{"formula": "bare W(110)", "case": "reaction SiH3(NiPr2) → SiH2(NiPr2)* + H* (SiH3(NiPr2) = (diisopropylamino)silane) at a full inhibitor layer of butanethiol (bound by BuSH → C4H9S* + ½ H2; 6.1 per nm²), less one molecule per cell,, 1.48 nm² cell", "xc": "optB88-vdW//r2SCAN+rVV10", "remark": "not checked against measurements; the reference layer relaxed to a lower form; the top may be a constrained point on the way into the layer", "saddle-point energy relative to the isolated reactants [eV]": 0.43}
{"formula": "bare (0001) face of ruthenium", "case": "reaction Ir(acac)3 → C15H20IrO6* + H* (by C-H scission; Ir(acac)3 = tris(acetylacetonato)iridium), slab cell with a surface area of 1.57 nm²", "xc": "optB88-vdW//r2SCAN+rVV10", "remark": "r2SCAN+rVV10 missed its lab check on barriers", "saddle-point energy relative to the isolated reactants [eV]": -2.30}
{"formula": "a-HfO₂ slab with 6.7 surface OH per nm²", "case": "reaction [C3H3N2]H* + HfCl4 → [C3H3N2]HfCl3* + HCl at a full inhibitor layer of imidazole (bound by imidazole + OH* → C3H3N2* + H2O; 3.3 per nm²), slab cell with a surface area of 1.19 nm²", "xc": "ωB97M-V//r2SCAN+rVV10", "remark": "not checked against measurements; an unconfirmed saddle; one patch of a glass that a learned potential made", "saddle-point energy relative to the isolated reactants [eV]": 0.01, "activation barrier from the adsorbed state [eV]": 2.33}
{"formula": "bare Cu(100)", "case": "reaction Ru(tmm)(CO)3 → Ru(tmm)(CO)2* + CO* (Ru(tmm)(CO)3 = tricarbonyl(trimethylenemethane)ruthenium) at a full inhibitor layer of butanethiol (bound by BuSH → C4H9S* + ½ H2; 5.9 per nm²), 1.01 nm² cell", "xc": "optB88-vdW//r2SCAN+rVV10", "remark": "not checked against measurements; a higher saddle may lie on the way; a surface atom is drawn up, over an unknown barrier; an unconfirmed saddle", "saddle-point energy relative to the isolated reactants [eV]": 2.31, "activation barrier from the adsorbed state [eV]": 2.79, "shift of the transition-state energy by the inhibitor, inhibited less uninhibited surface, each at its best site [eV]": 2.78}
{"formula": "methylated amorphous SiO₂ with 2.8 Si-CH₃/nm² and 1.4 OH/nm² (model of SiOCH)", "case": "reaction OH* + Si(OH)(OtBu)3 → C12H27O4Si* + H2O (Si(OH)(OtBu)3 = tris(tert-butoxy)(hydroxy)silane) at a full inhibitor layer of (dimethylamino)trimethylsilane (bound by SiMe3(NMe2) + H* → SiC3H9* + C2H7N; 0.7 per nm²), slab cell with a surface area of 1.45 nm²", "xc": "HSE06-D3(BJ)//r2SCAN+rVV10", "remark": "not checked against measurements; one patch of a glass that a learned potential made; the slab may have a lower form", "saddle-point energy relative to the isolated reactants [eV]": 0.85, "activation barrier from the adsorbed state [eV]": 1.85, "shift of the transition-state energy by the inhibitor, inhibited less uninhibited surface, each at its best site [eV]": 0.47, "reaction energy from the separated reactants to the adsorbed products [eV]": 0.43, "reaction energy including product desorption, relative to the separated reactants [eV]": 0.14}
{"formula": "Mo(110), with half a layer of O in threefold hollows (2×1)", "case": "reaction Hf(NMe2)4 → HfC6H18N3* + C2H6N* (Hf(NMe2)4 = tetrakis(dimethylamido)hafnium) at a full inhibitor layer of butanethiol (bound by BuSH → C4H9S* + ½ H2; 5.0 per nm²), less one molecule per cell,, 1.82 nm² cell", "xc": "rev-vdW-DF2//r2SCAN+rVV10", "remark": "not checked against measurements; from a constrained structure, not a true saddle; the inhibitors move aside, over an unknown barrier; the reference layer relaxed to a lower form", "saddle-point energy relative to the isolated reactants [eV]": 2.63, "activation barrier from the adsorbed state [eV]": 3.24}
{"formula": "clean TiN(100) surface", "case": "reaction RuCpEt(CO)2 → Ru(C5H5)(CO)2* + Et* (RuCpEt(CO)2 = dicarbonyl(cyclopentadienyl)(ethyl)ruthenium) at a full inhibitor layer of acetic acid (bound by AcOH → C2H3O2* + ½ H2; 5.6 per nm²), slab cell with a surface area of 1.78 nm²", "xc": "r2SCAN+rVV10", "remark": "not checked against measurements; an unconfirmed saddle", "saddle-point energy relative to the isolated reactants [eV]": 2.07, "activation barrier from the adsorbed state [eV]": 2.55, "shift of the transition-state energy by the inhibitor, inhibited less uninhibited surface, each at its best site [eV]": 2.40}
{"formula": "Mo native oxide, modeled as a-MoO₃ with 4.1 OH/nm²", "case": "reaction Ru(tmm)(CO)3 → Ru(tmm)(CO)2* + CO (Ru(tmm)(CO)3 = tricarbonyl(trimethylenemethane)ruthenium) at a full inhibitor layer of aniline (bound by aniline + OH* → C6H6N* + H2O; 2.7 per nm²), less one molecule per cell,, slab cell with a surface area of 1.46 nm²", "xc": "optB88-vdW//r2SCAN+rVV10", "remark": "not checked against measurements; from a constrained structure, not a true saddle; one patch of a glass that a learned potential made", "saddle-point energy relative to the isolated reactants [eV]": 0.78, "activation barrier from the adsorbed state [eV]": 2.00, "shift of the transition-state energy by the inhibitor, inhibited less uninhibited surface, each at its best site [eV]": 0.30}
{"formula": "amorphous Al2O3 with 7.2 OH per nm²", "case": "reaction O-H* + InMe3 → O-InMe2* + CH4 (InMe3 = trimethylindium) at a full inhibitor layer of (dimethylamino)trimethylsilane (bound by SiMe3(NMe2) + H* → SiC3H9* + C2H7N; 2.7 per nm²), 1.11 nm² cell", "xc": "HSE06-D3(BJ)//r2SCAN+rVV10", "remark": "not checked against measurements; from a constrained structure, not a true saddle; one patch of a glass that a learned potential made; the slab has a lower form", "saddle-point energy relative to the isolated reactants [eV]": 0.39, "activation barrier from the adsorbed state [eV]": 1.16, "shift of the transition-state energy by the inhibitor, inhibited less uninhibited surface, each at its best site [eV]": 1.22}
{"formula": "amorphous Si3N4 with 4.3 NH2 and 4.3 NH per nm²", "case": "reaction [C8H17O3P]H* + MoO2Cl2 → [C8H17O3P]MoO2Cl* + HCl at a full inhibitor layer of octylphosphonic acid (bound by OctPO3H2 + NH2* → PC8H18O3* + NH3; 4.3 per nm²), less one molecule per cell,, 1.16 nm² cell", "xc": "r2SCAN+rVV10", "remark": "not checked against measurements; an unconfirmed saddle; its edge-sharing tetrahedra may be unusually reactive; one patch of a glass that a learned potential made; the reference layer relaxed to a lower form; the slab has a lower form", "saddle-point energy relative to the isolated reactants [eV]": -0.05, "activation barrier from the adsorbed state [eV]": 0.50}
{"formula": "hydroxylated ZrO₂(1̄11) in the monoclinic phase, with 4.5 bridging OH/nm²", "case": "reaction Si(nPr)(OMe)3 → Si(nPr)(OMe)2* + OMe* (with one of the surface's OH pulled off it and onto the Si; Si(nPr)(OMe)3 = trimethoxy(propyl)silane), slab cell with a surface area of 1.33 nm²", "xc": "rev-vdW-DF2//r2SCAN+rVV10", "remark": "r2SCAN+rVV10 missed its lab check on barriers; a higher saddle may lie on the way", "saddle-point energy relative to the isolated reactants [eV]": -1.21}